A N-on-Ga antisite defect in wurtzite gallium(III) nitride (space group #186) (charge -2, spin 1, about C1 symmetry, nucleus: Ga with 4 N at 1.91 to 1.94 Å, 2.72 Å from the atom with the most spin) was studied in DD-PBE0 on HSE06 geometries (remark: the state is in doubt; the ground state is unsure; the isotropic part lacks core polarization), where its isotropic ⁶⁹Ga hyperfine coupling a equals 141 MHz and its axial ⁶⁹Ga hyperfine coupling b (A∥ = a + 2b) equals 11.0 MHz.
The Ga vacancy next to a Hf-for-Ga substitution in beta-gallia (charge -1, spin 1/2, on the Ga site with 4 O at a mean 1.84 Å and the Ga site with 4 O at a mean 1.84 Å, about Cs symmetry, nucleus: Ga with 4 O at 1.83 to 1.86 Å, 3.27 Å from the atom with the most spin, mean of 2 alike) was studied in PBEsol on HSE06 geometries (remark: this charge is never the stable one; the isotropic part lacks core polarization), where its isotropic ⁶⁹Ga hyperfine coupling a equals -4.95 MHz and its axial ⁶⁹Ga hyperfine coupling b (A∥ = a + 2b) equals 0.38 MHz.
A Si-for-As substitution next to an O-for-As substitution in zinc-blende gallium(III) arsenide (space group #216) (charge -1, spin 1/2, about C1 symmetry, nucleus: Ga with 4 As at 2.45 to 2.46 Å, 4.05 Å from the atom with the most spin, the higher in isotropic coupling's size of 2 such) was studied in PBEsol on HSE06 geometries (remark: this charge is never the stable one; the isotropic part lacks core polarization), where its isotropic ⁶⁹Ga hyperfine coupling a equals 139 MHz and its axial ⁶⁹Ga hyperfine coupling b (A∥ = a + 2b) equals 4.84 MHz.
Within r²SCAN on HSE06 geometries, a Si-for-P substitution in zinc-blende gallium(III) phosphide (charge 0, spin 1/2, about Cs symmetry, nucleus: Ga with 3 P at 2.34 to 2.36 Å and 1 Si at 2.45 Å, 2.45 Å from the atom with the most spin) (remark: probably depends on the cell's size; sensitive to the k-mesh; the isotropic part lacks core polarization; in a test radical the isotropic part was over 25% off the all-electron value) is found to have an isotropic ⁶⁹Ga hyperfine coupling a of 24.2 MHz and an axial ⁶⁹Ga hyperfine coupling b (A∥ = a + 2b) of 29.5 MHz.
Within r²SCAN on HSE06 geometries, an interstitial H atom next to a Ga-for-Hf substitution in hafnium zirconate (space group #7) (polar orthorhombic phase, Hf and Zr in alternate (001) planes, charge +1, spin 1/2, about C1 symmetry, nucleus: Ga with 5 O at 1.92 to 2.01 Å and 1 H at 2.15 Å, part of the defect, 2.5 Å from the atom with the most spin) (remark: a lower, rearranged state exists; the isotropic part lacks core polarization; in a test radical the isotropic part was over 25% off the all-electron value) is found to have an isotropic ⁶⁹Ga hyperfine coupling a of -30.0 MHz and an axial ⁶⁹Ga hyperfine coupling b (A∥ = a + 2b) of 0.86 MHz.